First-principles data

compound	symmetry	theory	result
AuTlSe	Cmcm, #63	r2SCAN, of the electrons alone, at long wavelengths	birefringence Δn 0.367; refractive index n 3.160
CuAg3I3Br	R3m, #160	DFT-r2SCAN	high-frequency dielectric constant ε_∞ (r2SCAN) 4.90